Ge (space group R-3c) / HSE06 / calculated band gap: 0.00 eV
trigonal HfZrSnO₆ (space group P3̄1c) / r2SCAN+rVV10 / calculated band gap: 3.89 eV
triclinic CuPt₂ScO₆ (space group P1̄) / r2SCAN / calculated band gap: 0.16 eV
rhombohedral nickel(III) oxide (Ni₂O₃) (space group R3̄c) / r2SCAN+U+rVV10 / calculated band gap: 0.00 eV
MgCdGe2P4 (space group I-4) / HSE06 / calculated band gap: 2.19 eV
cubic Ta₂Ni₃CuGa₂ (space group Pn3̄m) / r2SCAN / calculated band gap: 0.00 eV
FrK2As (space group P63cm) / HSE06 / calculated band gap: 0.31 eV
orthorhombic LiC₁₀ (space group Cmmm) / r2SCAN / calculated band gap: 0.00 eV
orthorhombic Ti₂Se₅ (space group Cmcm) / r2SCAN+rVV10 / calculated band gap: 0.00 eV
tetragonal NaSr₅Ti₄V₂N₁₂ (space group P4mm) / r2SCAN / calculated band gap: 0.00 eV
rhombohedral Ni₃MoO₆ (space group R3) / r2SCAN+U / calculated band gap: 1.96 eV
Th3Ni3Bi4 (space group I-43d) / HSE06 / calculated band gap: 0.99 eV
monoclinic BiAsS₃ (space group P2₁) / r2SCAN+rVV10 / calculated band gap: 1.47 eV
V2AlAs3 (space group P63mc) / r2SCAN+rVV10 / calculated band gap: 0.00 eV
rhombohedral GdCuO₂ (space group R3̄m) / r2SCAN / calculated band gap: 2.92 eV
monoclinic BaC₂O₄·H₂O (space group C2/m) / r2SCAN+rVV10 / calculated band gap: 3.52 eV
CuFeRu2O6 (space group C2/m) / r2SCAN+U / calculated band gap: 0.19 eV
trigonal MnWO₄(SeO₃) (space group P3̄) / HSE06+D3 / calculated band gap: 0.88 eV
monoclinic Ag₂ZnSnS₃ (space group C2/c) / r2SCAN+rVV10 / calculated band gap: 1.09 eV
orthorhombic Ni₃Ga₂Ge (space group Imma) / r2SCAN / calculated band gap: 0.00 eV
Ge2TaO6 (space group P21/c) / r2SCAN / calculated band gap: 2.38 eV
CaMg3Te4 (space group P4/mmm), start: r²SCAN / GW (G0W0@r2SCAN) / calculated band gap: 1.60 eV
rhombohedral ordered Mg₀.₆Zn₀.₄O (space group R3̄m) / r2SCAN / calculated band gap: 3.13 eV
trigonal Ho₂CrO₂S₄ (space group P3̄m1) / r2SCAN+rVV10 (remark: 4f levels left out) / calculated band gap: 0.96 eV